Simulation summary

SnO2 (P42/nmc)
functional: DFT (PBEsol)
remark: doubtful
mean electronic dielectric constant ε∞: 5.645
polarization-averaged long-wavelength refractive index: 2.376
measured: SnO2 (rutile, P42/mnm): electronic permittivity = 3.9, refractive index = 2 (approximate)

hexagonal LiCl (P6_3mc), +1.6% uniaxial strain along [0001], other dimensions held
functional: DFT (PBEsol)
mean electronic dielectric constant ε∞: 2.475
measured: unstrained LiCl (Fm-3m): electronic permittivity = 2.75

tetragonal ordered Zr0.5Ti0.5CoBi (P-4m2)
functional: r2SCAN meta-GGA
remark: doubtful
mean electronic dielectric constant ε∞: 19.73
polarization-averaged long-wavelength refractive index: 4.441

chalcopyrite MgSiAs2
functional: DFT (PBEsol)
remark: doubtful
mean electronic dielectric constant ε∞: 10.30
polarization-averaged long-wavelength refractive index: 3.209

tetragonal HfSnO4 (P-4m2)
functional: DFT (PBEsol)
mean electronic dielectric constant ε∞: 5.311
polarization-averaged long-wavelength refractive index: 2.305

cubic NaCl (Fm-3m), on the lattice of NaBr
functional: DFT (PBEsol)
mean electronic dielectric constant ε∞: 2.426
polarization-averaged long-wavelength refractive index: 1.558
birefringence Δn (ne − no): 0.000
measured: unstrained NaCl (Fm-3m): electronic permittivity = 2.34, refractive index = 1.5443 (single crystal, at 589 nm, 293 K)

wurtzite GaN (P63mc)
functional: PW91
mean electronic dielectric constant ε∞: 5.953
polarization-averaged long-wavelength refractive index: 2.440
measured: electronic permittivity = 5.3, refractive index = 2.33 (wurtzite, visible range)

Mg2PI (R3m)
functional: PBE+D3(BJ)
remark: doubtful
mean electronic dielectric constant ε∞: 5.735

tetragonal Ga2AlPAs2 (I-4m2), +3% biaxial strain in the (001) plane, other dimensions held
functional: DFT (PBE)
remark: doubtful
mean electronic dielectric constant ε∞: 13.30
polarization-averaged long-wavelength refractive index: 3.647

3C-SiC (F-43m)
functional: r2SCAN meta-GGA
mean electronic dielectric constant ε∞: 6.518
polarization-averaged long-wavelength refractive index: 2.553
birefringence Δn (ne − no): 0.000
measured: electronic permittivity = 6.52 (3C, 300 K), refractive index = 2.65 (cubic, at 589 nm); SiC (α (4H or 6H)): size of the birefringence = 0.043 (single crystal, at 589 nm)

orthorhombic Ag2S (Cmcm), +2.4% biaxial strain in the (100) plane
functional: DFT (PBEsol)
remark: doubtful
mean electronic dielectric constant ε∞: 9.806
polarization-averaged long-wavelength refractive index: 3.131
measured: unstrained Ag2S (P21/c): refractive index = 3.55 (at 589 nm, only one index listed)

Ga2Al2PAs3 (P-4m2), -1% biaxial strain in the (001) plane
functional: r2SCAN+D3(BJ)-ATM
mean electronic dielectric constant ε∞: 9.285
polarization-averaged long-wavelength refractive index: 3.047